Simulation summary

DFT-PBEsol gives Pb7S2Se2Te3 (R-3m) a formation energy of -0.5 eV per atom.
HSE06@PBE gives ordered Ta0.5Nb0.5N (Imm2) (-2% (001) biaxial strain) a calculated smallest direct gap of 1.298 eV.